Simulation summary

[r²SCAN] (301)-oriented orthorhombic Pa2Se3 surface in Pnma: surface energy per unit area = 0.79 J m⁻²
[r2SCAN+rVV10] orthorhombic CoErO3 in Pnma (remark: 4f levels left out): calculated energy band gap = 1.10 eV